First-principles data

DFT (r2SCAN) run on interstitial C near the interface of SiO2 on 4H-SiC(11-20), 1.3 Å into the amorphous SiO2 from interface 2, bonded to 1 C + 1 H + 1 O + 1 Si at charge +2, bonded to 1 O + 2 Si at charge -2 (remark: one site in one model; the defect moves or rebonds away from this site; the same calculation in HSE06 missed its lab check) finished: (+2/0) charge transition level above the VBM of 4H-SiC = 0.36 eV